{"formula": "K2NiF4-type Rb2ZnF4", "xc": "HSE06", "cell volume per atom [A^3/atom]": 17.1}
{"formula": "CaZrN2", "sg": "R-3m", "xc": "PBEsol", "cell volume per atom [A^3/atom]": 13.0}